Simulation summary

According to HISS, Y2CuIn (Fm-3m) has a DOS within ~0.2 eV of E_F of 0.479 states/eV per atom, an average Fermi velocity of 3.903 10⁵ m/s, a Hill shear modulus of 39.43 GPa, a Young's modulus (Voigt–Reuss–Hill average) of 98.80 GPa, a single-crystal elastic constant C11 of 107.6 GPa and a single-crystal elastic constant C12 of 46.20 GPa.

According to HSE06 hybrid DFT, IrAgCu2 (P4/mmm) (at p = 2.5 GPa) has a DOS within ~0.2 eV of E_F of 0.587 states/eV per atom and an average Fermi velocity of 5.121 10⁵ m/s.